[DFT-HSE06] O vacancy near the amorphous Al₂O₃/amorphous InGaZnO₄ interface, 5.1 Å deep in a-Al₂O₃, measured from interface 2 (remark: one site in one model; shallow levels aren't counted; includes a wider rearrangement of the stack; a lower structure may be missing): stable charge across the gap of amorphous InGaZnO4 = 2 e
[DFT-r2SCAN] near-interface oxygen vacancy in a-SiO₂/a-InGaZnO₄, structural model 2, 1.2 Å deep in a-InGaZnO₄, measured from interface 1 (remark: one site in one model; shallow levels aren't counted; the defect moves or rebonds away from this site; a nearby site is lower; a lower structure may be missing): stable charge across the gap of amorphous InGaZnO4 = 2 e